Computed values

compound, symmetry, case, measured, functional, remark, result
trigonal Ga₃PAsSb, P3m1, -, -, SCAN, -, average volume per atom 23.8 Å³ per atom
Ag3Cu3Al2, Pmm2, -, -, DFT-LDA, -, formation energy -0.09 eV per atom
monoclinic SnSSe, P2/m, -, -, PBE+D3(BJ), doubtful, harmonic mean of the directional hole effective masses 1.188 mₑ
tetragonal PbTa₂SiGe₄, P4̄2m, -2% biaxial strain parallel to (001), -, PET-MAD-S 1.6 (machine-learned potential), -, average volume per atom 25.6 Å³ per atom
orthorhombic TiNa₄P₂O₉, Cmme, -, -, PET-OMAD-S (machine-learned potential), without LO-TO splitting, highest-frequency Γ mode without LO–TO splitting 1147 cm⁻¹
Cd3Zn3S5Se, P3m1, +2% uniaxial strain along [11-20], -, HSE06@PBE, -, theoretical minimum vertical band gap 2.160 eV
SnSiO4, Cmmm, -, -, MACE-MPA-0+D3(BJ) (machine-learned potential), -, average volume per atom 10.1 Å³ per atom
tetragonal Ga₂AsSb, P4̄m2, under an applied pressure of 2 GPa, "GaAs0.5Sb0.5 (alloy, F-43m) at ambient pressure: band gap = 0.81 eV", PBE+D4, -, theoretical band-gap energy 0.16 eV
NbNiSe₄, -, two-dimensional crystal, -, DFT (PBEsol), -, mean NN distance 2.487 Å; thickness between the outermost atoms 3.361 Å; unit-cell parameter a 3.465 Å; length of lattice vector b 5.448 Å; average distance from the Ni site to its 6 nearest neighbors 2.478 Å
hexagonal ReWS₂Te₂, P6̄m2, fixed VReS₂Te₂ cell, -, PBE+D3(BJ), -, D(E) averaged from about 0.2 eV below to about 0.2 eV above E_F 0.461 states/eV per atom
trigonal AlGa₂P₃, P3m1, -, -, DFT (PBE), -, average volume per atom 20.9 Å³ per atom
orthorhombic SnHf₂GeO₈, Immm, under an applied pressure of 7.5 GPa, -, DFT (PBEsol), without LO-TO splitting, highest-frequency Γ mode without LO–TO splitting 819 cm⁻¹